Simulation summary

According to RPBE on rescaled r²SCAN geometries, a free-standing 0.76 nm thick (111) film of CoSi (P213) (12 atomic layers, unlike faces with the top one Co-terminated and cut 0.71 Å above the next Si layer, with 3 H atoms/nm² adsorbed in an ordered layer on the top face) (remark: not checked against measurements) has an energy of adsorption per hydrogen atom from 1/2 H2, negative when bound, neglecting zero-point vibrations of -0.43 eV.

According to PBEsol on rescaled r²SCAN geometries, a free-standing 1.17 nm thick (001) film of TaAs (I41md) (8 atomic layers, unlike faces with the top one Ta-terminated, with 8.4 H atoms/nm² adsorbed in an ordered layer on the top face) (remark: not checked against measurements) has an energy of adsorption per hydrogen atom from 1/2 H2, negative when bound, neglecting zero-point vibrations of -1.11 eV.